First-principles data

- tetragonal ordered LuW0.5Mo0.5 in P4mm, No. 99: MACE-MPA-0 (machine-learned potential) G_VRH 48.61 GPa, Hill-averaged Young's modulus 124.7 GPa, C11 159.0 GPa, C12 40.51 GPa, C13 60.45 GPa, C33 243.4 GPa